Crystal & Symmetry & System & Functional & Remark & Result \\
\hline
L12 Al3Sc Σ5 (210)[001] symmetric tilt boundary with Mg replacing Al & - & 0.89 solute atoms per nm² & PBEsol + Landauer transport & the same calculation in r2SCAN missed its lab check on pure metals' clean boundaries; may not be converged & added area-specific resistance vs. the undoped boundary 0.1 fΩ m²; areal resistance 1.58 fΩ m²; 1 − T̄ (T̄ = mean electron transmission probability) 47.7 %; specific Landauer conductance (per unit area) 0.3026 ×10¹⁵ S/m² \\
Σ5 (310)[001] symmetric tilt GB in CsCl-type NiAl with Cl on Ni sites & - & 1.29 solute atoms per nm² & LAK + Landauer transport & the same calculation in r2SCAN missed its lab check on pure metals' clean boundaries & added area-specific resistance vs. the undoped boundary 0.234 fΩ m²; areal resistance 0.828 fΩ m²; 1 − T̄ (T̄ = mean electron transmission probability) 45.2 %; specific Landauer conductance (per unit area) 0.5463 ×10¹⁵ S/m² \\
second saddle point along the reaction path for In–P bond rupture by HF in water-solvated In(OH)2(H2O)-PH2 (cluster model for InP) & - & no further explicit waters, etchant at 1 mol/L, a path on which the metal first binds the new group; at this point: In-F forms and H transfer & ωB97M-V/SMD//B3LYP-D4 & - & In-P Wiberg bond order (bond to the leaving group) 0.60; intrinsic atomic orbital partial charge on the central indium atom 1.52 e; IAO charge on the leaving P 0.26 e; Wiberg bond index (WBI) for the incipient In–F bond 0.10 \\
atomic C adlayer on Si-terminated tetragonal WSi2(112) & - & 1.24 nm² cell & RPBE//rev-vdW-DF2 & not checked against measurements; the surface itself rearranges; lies above a mixture of thinner and denser layers in rev-vdW-DF2 & mean energy of formation per adsorbate from CH4(g) and H2(g) at 4.8 per nm² 2.55 eV; mean energy of formation per adsorbate from CH4(g) and H2(g) at 7.2 per nm² 2.57 eV \\
the gas-phase reaction ZnFCl → ZnF + Cl & - & - & PBE0-D3(BJ) & - & initial-state Zn-Cl bond length for the ligand that is lost 2.055 Å; total Wiberg-Mayer bond index to the leaving ligand 0.56; relaxed stretching force constant of the bond being broken 282 N/m; q_Bader(LG), reactant (LG = leaving group) -0.54 e; De (frozen fragment geometries) 429 kJ/mol \\
a-InGaZnO4 (low density, 5.53 g/cc) & - & In atom (bonded to 5 O; 3.38 Å from the defect) at an O vacancy (charge 0; the missing O was bonded to 1 In and 2 Ga; nearest metals Ga at 1.5 Å, In at 1.7 Å, Ga at 2.5 Å, Zn at 3.3 Å and In at 3.4 Å) & HSE06 on r2SCAN geometries & such values missed their lab check, which had only other elements; a learned potential made the glass & ¹¹⁵In C_Q 322 MHz \\
the reaction SiH2N(C(CH3)(NCH3))(CH3)* → SiHN(C(CH3)(NCH3))(CH3)* + H* on Si-terminated MnP-type RhSi(011) (axes b < a < c) & - & - & r2SCAN+rVV10//rev-vdW-DF2 & not checked against measurements & reaction energy E_rxn, non-interacting separate adsorbates -0.17 eV \\
rutile cell of 16 TiO2 formula units in which 1 Mg and 2 Ta occupy Ti sites & - & lowest arrangement found, stress-free, space group Cm, the ideal rutile cell's axes a ≤ b & DFT-PBEsol & not checked against measurements; the rutile cell can't hold a distortion that may lower it; functionals disagree on how polar it is; undoped rutile TiO2 comes out much too soft; includes local shifts around the defects & average Ti polar off-centering along a 0.010 Å; average polar displacement of Ti along b 0.010 Å; mean polar displacement Δ_Ti along c 0.041 Å \\
gas-phase dissociation SeCl(SMe)⁻ → Se(SMe)⁻ + Cl & - & - & ωB97M-V//ωB97X-D3(BJ) & not checked against measurements & 0 K dissociation energy 2.24 eV \\
CuAl2 & I4/mcm & free-standing (110) slab, 0.99 nm thick,, 9 atomic layers, both faces Al-terminated and cut 1.35 Å above the next Al layer, with 4.9 O atoms/nm² adsorbed in an ordered layer on the top face, 300 K, current along [1-1-1] & DFT-r2SCAN & not checked against measurements & width-normalised ballistic conductance for a chemical potential shift of -0.2 eV 7.00 G₀/nm; width-normalised ballistic conductance for a chemical potential shift of -0.1 eV 7.50 G₀/nm; width-normalised ballistic conductance for a chemical potential shift of +0.1 eV 7.21 G₀/nm; width-normalised ballistic conductance for a chemical potential shift of +0.2 eV 6.92 G₀/nm \\
polar orthorhombic (Pca21) HfO2 & - & (011) film at +3% biaxial strain, uniform polarization reversal with the polar and spacer layers swapping roles & DFT-PBEsol & not checked against measurements & energy barrier to polarisation reversal, ΔEb 53.6 meV per formula unit; ½ΔP on switching, c-axis component 44.7 μC/cm² \\
a 6-atom Fe cluster on bare TiN(100) & - & lowest form found, unreacted with the surface & r2SCAN+rVV10 & this method missed its lab check & binding energy per atom relative to isolated adatoms (positive = bound) 0.91 eV; E_(N−1) + E1 − EN (adsorbed clusters and isolated adatom) 0.96 eV; ΔE per atom relative to bulk metal 1.38 eV; average binding energy per atom of the supported cluster, free-atom reference (positive = bound) 3.50 eV; fragmentation energy, N → 4 + 2 atoms, both fragments adsorbed 1.68 eV; fragmentation energy, N → 3 + 3 atoms, both fragments adsorbed 2.59 eV \\
Si(100)-(2×1), with one Cl on each dimer atom & - & etch step (*Si)2(*SiCl)SiCl + CF2(g) → (*Si)(*SiCl)SiCl-CF2-*Si (CF2 inserting into the Si-Si back bond), 1.18 nm² cell & RPBE//r2SCAN+rVV10 & not checked against measurements & E_ads = E(surface + reactant) − E(surface) − E(reactant) 0.06 eV; relative energy of the product (separated reactants = 0) -0.33 eV \\
amorphous HfO2 sandwiched between TaN(001) electrodes with 4.8 additional O atoms/nm² & - & O atom (bonded to 2 Hf at 2.01 to 2.10 Å and 1 Ta at 2.38 Å; 1.8 Å from the defect's centre; 2.2 Å into the amorphous HfO2 from the electrode's outer plane) at an O vacancy (3.8 Å into the amorphous HfO2 from the electrode's outer plane) in a stack & r2SCAN ΔSCF & atoms' shifts narrowly missed their lab check; one small model of the interface; the stack has a lower, rebuilt form & O 1s core-level shift (CLS) referenced to the same atom in the defect-free cell 0.84 eV \\
hexafluorobutadiene adsorbed on fluorinated β-Ga2O3(010), with 2.9 terminal F and 8.7 bridging F per nm² & - & coverage 0.73 per nm², intact & r2SCAN+rVV10 & the surface is metastable, as it has a lower form & length of the shortest adsorbate-to-surface F-Ga bond 2.21 Å; maximum adsorption-induced C–F bond length change 0.057 Å; maximum adsorption-induced C–C bond length change -0.015 Å \\
defect pyrochlore CaHfO3 & - & stress-free, space group P1 & r2SCAN+rVV10 & not checked against measurements; the defect-pyrochlore cell is probably only metastable; the defect-pyrochlore cell is partly reconstructed; the defect-pyrochlore cell's phonons weren't tested & average length of the bonds to calcium 2.414 Å; effective number of neighbours coordinating calcium 6.1; average length of the bonds to hafnium 2.093 Å; effective number of neighbours coordinating hafnium 5.9 \\